DFT results

HfZrSn2O8 (Pm)
functional: SevenNet-l3i5 (machine-learned potential)
incompressibility: 129 GPa

RaMgPH (P3m1)
functional: PBEsol
incompressibility: 43 GPa

NaLi2IrH6 (#164)
functional: SevenNet-0 (machine-learned potential)
incompressibility: 14 GPa

Ba3CaS4 (P4/mmm), on the lattice of Ba3CaSe4
functional: r2SCAN
incompressibility: 28 GPa

Y2Mn2Ga2C (#12)
functional: PET-OMat-S (machine-learned potential)
incompressibility: 97 GPa

CsHF2 (#194)
functional: PBEsol
incompressibility: 17 GPa

MnFe5Pd2 (#139)
functional: PET-OMat-S (machine-learned potential)
incompressibility: 87 GPa

HfZrSbP (P-6m2)
functional: r2SCAN
incompressibility: 124 GPa

Mg5Sn3 (#123)
functional: PBEsol
incompressibility: 46 GPa

InGeP (#160)
functional: HSE06
incompressibility: 40 GPa

ordered MoS0.5Te0.75Se0.75 (#6)
functional: rVV10
incompressibility: 48 GPa

CdHg2ZnS4 (P3m1)
functional: SevenNet-l3i5 (machine-learned potential)
incompressibility: 54 GPa

Pd5Ag4 (I4/mmm)
functional: EAM (force field)
incompressibility: 146 GPa

SnMg2F6 (#189)
functional: SevenNet-0 (machine-learned potential)
incompressibility: 58 GPa

TaNbPt (#69)
functional: PBEsol
incompressibility: 241 GPa

ordered NbMo0.5W0.5Se5 (#115)
functional: PET-OMAD-S (machine-learned potential)
incompressibility: 44 GPa

Sc2FeAl4Ga2 (I4/mmm), on the lattice of Sc2FeAl4Si2
functional: SevenNet-l3i5 (machine-learned potential)
incompressibility: 115 GPa

ordered Pd2Ge0.5Si0.5 (#123)
functional: PET-OMat-S (machine-learned potential)
incompressibility: 140 GPa

CsPH (#1)
functional: SevenNet-0 (machine-learned potential)
remark: doubtful: it relaxed to a cell whose proportions differ from the given one's by over 8%
incompressibility: 9 GPa

ordered Hg0.4Zn0.6S0.8Se0.2 (#119)
functional: PBEsol
incompressibility: 68 GPa

Mg4AuCu2Ga (#166)
functional: MACE-MPA-0 (machine-learned potential)
incompressibility: 61 GPa

PdPtNiGa (#129)
functional: MACE-MPA-0 (machine-learned potential)
incompressibility: 182 GPa

RhAg2Cu3 (#156)
functional: MACE-MPA-0 (machine-learned potential)
incompressibility: 119 GPa

FeIr6Cu (#123)
functional: PBEsol
incompressibility: 229 GPa